Calculated properties

We ran DFT (PBEsol) on a neutral vacancy on the Mo sublattice in ordered W₀.₇₅Mo₀.₂₅N in Pmn2₁ (32-atom cell, from the pure elements) and found that its ΔEf is -1.69 eV.
We ran DD-r2SCANH on a neutral vacancy on the Mg sublattice (site 2 of 2) in Mg₂AgInS₄ in Cm (32-atom cell) (remark: doubtful) and found that its calculated maximum bandgap in the neighbourhood of the Fermi energy is 1.187 eV, its total spin moment per cell is 0.500 μB and its largest on-site spin moment is 0.297 μB.
We ran rVV10 on AtCl₃ in Cmc2₁ and found that its calculated band gap Eg is 1.06 eV.
When the (0 1 0) face of Ti₂TaAl₃ in Cmmm (11.9 Å film) is calculated with PET-OMAD-S (machine-learned potential), the surface formation energy is 1.73 J/m2.
We ran r2SCAN meta-GGA on an Al dopant on a Mn site in MnCrF₅ in C2/c (1 in 4) and found that its total spin moment per cell is 28 μB and its largest on-site spin moment is 4.314 μB.
We ran B3LYP on Ge substituting for B in Sr3B2O6 in R-3c (1 in 8) and found that its calculated maximum bandgap in the neighbourhood of the Fermi energy is 2.470 eV, its calculated highest occupied to lowest unoccupied eigenvalue gap is 2.265 eV, its total spin moment per cell is 1 μB and its largest on-site spin moment is 0.120 μB.
When a Bi dopant on a Sn site in Ca₂SnTe₃ in C2/m (1 in 5) is calculated with r2SCAN meta-GGA, the a-axis length is 7.857 Å, the cell length b is 13.58 Å, the lattice parameter c is 4.519 Å, the mean dopant-site bond length (CN = 6) is 3.219 Å and the ΔV_atom/V_atom is 0.417 %.
When a neutral Mn-on-Ge antisite in MnPt7Ge2Bi2 in I4/mmm (24-atom cell) is calculated with WC, the D(E) averaged from about 0.4 eV below to about 0.4 eV above EF is 0.586 states/eV per atom, the spin polarization P close to the Fermi level is 13.98 %, the total spin moment per cell is 12.23 μB and the largest on-site spin moment is 4.106 μB.